Computed values

Compound  Case  Theory  Remark  b(¹⁰⁵Pd) [A∥ = a + 2b] [MHz]
ZnO  Pd incorporated on the Zn sublattice, charge +2, spin 1, about C3v symmetry, nucleus: Pd with 5 O at 1.99 to 2.01 Å, part of the defect and with the most spin  HSE06 hybrid DFT  transition-metal guests' couplings missed their lab check; the orbital term is left out, and may be large  32.5